Simulation summary

[DFT-r2SCAN] Mg3CdZn2As4 (P42mc): mass per unit volume = 4.49 g cm⁻³, ΔE vs. competing phases = 31 meV/atom, cohesive energy per atom = 2.54 eV/atom
[r2SCAN+rVV10] tetragonal Zr₂N₂Te (I4/mmm, #139): volume per atom = 17.3 Å^3/atom
[DFT-r2SCAN] double perovskite WMgBa₂O₆: ΔEf = -3.02 eV/atom
[r2SCAN+rVV10] GaAlTe2 (P-1): mass per unit volume = 4.71 g cm⁻³, ΔE vs. competing phases = -5 meV/atom, cohesive energy per atom = 3.39 eV/atom
[DFT-r2SCAN] orthorhombic La₃Ge₂Si (Cmcm, #63): ΔEf = -0.89 eV/atom
[the study of adsorption in HSE06+D4 (starting from r2SCAN's structures)] rhombohedral Zn₂TeSe (R3m, #160), (112̄0) surface: E_ads of CO (HSE06+D4) = -0.37 eV
[r2SCAN+D4] trigonal Sc₂CI₂ (P3̄m1, #164), (0001) surface: ionization energy = 4.86 eV
[DFT-r2SCAN] monoclinic Rh₂Zn₃GeO₈ (C2/m, #12): total magnetic moment per atom = 0.00 μB/atom
[DD-r2SCANH with spin-orbit coupling] rhombohedral SnZnLiSbO₆ (R3, #146): DD-r²SCANH direct–fundamental gap difference Eg,dir − Eg = 0.16 eV
[r2SCAN+rVV10] rhombohedral InLaTe₂ (R3̄m, #166), neutral missing tellurium atom (V_Te): vacancy-induced change in total magnetic moment = 0.00 Bohr magnetons
[DFT-r2SCAN] monoclinic ZrTb₅N₆ (C2/m, #12) (remark: 4f moments left out): total magnetic moment per atom = 0.00 μB/atom
[DFT-r2SCAN] Na2Y2B2TeO10 (P21/c): modulus of rigidity (G) = 47 GPa, Young's modulus E = 124 GPa
[DFT-r2SCAN] trigonal ZnCu₂O₂ (P3₁21, #152): ΔEf = -0.83 eV/atom
[DFT-HSE06] rhombohedral W₃PbCs₂O₁₂ (R32, #155): calculated min. direct gap = 4.05 eV
[HSE06, as a correction to r2SCAN+rVV10] ZnSbO3F (Cm), (010) surface (remark: a learned potential puts a cut that couldn't be used 0.33 J/m² lower): HSE06 ionisation potential (IP) = 9.26 eV, E_vac − EC (HSE06) = 6.22 eV
[DFT-r2SCAN] tetragonal Ti₄GaTlO₁₀ (I4/m, #87): volume per atom = 12.0 Å^3/atom
[DFT-r2SCAN] tetragonal Zn₂CdMgS₄ (I4̄2m, #121): ΔEf = -1.09 eV/atom
[DFT-r2SCAN] monoclinic NiLaN₃ (C2/m, #12): total magnetic moment per atom = 0.00 μB/atom
[DFT-r2SCAN] orthorhombic AuNa₃O₂ (Ibam, #72): mass per unit volume = 5.70 g cm⁻³, ΔE vs. competing phases = -43 meV/atom, cohesive energy per atom = 3.26 eV/atom
[r2SCAN+U] triclinic InFe₁₅GdSi₁₅O₄₈ (P1, #1): modulus of rigidity (G) = 43 GPa, Young's modulus E = 109 GPa
[DFT-r2SCAN] triclinic Sn₄Rh₂MnRb₃O₁₄ (P1̄, #2): mass per unit volume = 5.05 g cm⁻³, ΔE vs. competing phases = 22 meV/atom, cohesive energy per atom = 4.58 eV/atom
[r2SCAN+rVV10] orthorhombic Zr₂S (Pnnm, #58): total magnetic moment per atom = 0.00 μB/atom
[DFT-r2SCAN] NaCa6GdF16 (P-6m2): mass per unit volume = 4.12 g cm⁻³, ΔE vs. competing phases = 183 meV/atom
[DFT-r2SCAN] rhombohedral AlAu₃O₂ (R3̄m, #166): total magnetic moment per atom = 0.00 μB/atom
[DFT-r2SCAN] trigonal Pt₃Zr₂KAs₃ (P3m1, #156): volume per atom = 21.1 Å^3/atom
[DFT-r2SCAN] ZrCu2P2 (P-3m1): ΔEf = -0.78 eV/atom
[r2SCAN+rVV10] orthorhombic PdCs₂Sb₂ (Cmcm, #63): volume per atom = 37.0 Å^3/atom
[r2SCAN+rVV10] tetragonal Sc₂Y₂O (P4/mmm, #123): bulk modulus K = 71 GPa
[DFT-r2SCAN] tetragonal Co₄Mn₃Si (I4/mmm, #139): maximum local magnetic moment = 3.13 Bohr magnetons, magnetisation μ0M = 1.70 T, unsigned degree of spin polarisation at EF = 100 %, FM stabilisation energy against the most favourable competing order = 107 meV per magnetic atom
[DFT-r2SCAN] triclinic Ti₃Zn₂O₈ (P1̄, #2), (5 1 1) surface: surface formation energy = 1.00 J/m2
[DFT-r2SCAN] trigonal Pd₃Fe (P3̄m1, #164): volume per atom = 14.4 Å^3/atom
[r2SCAN+rVV10] TlIn2(BO3)3 (C2/c): mass per unit volume = 6.30 g cm⁻³, ΔE vs. competing phases = 0 meV/atom, cohesive energy per atom = 5.59 eV/atom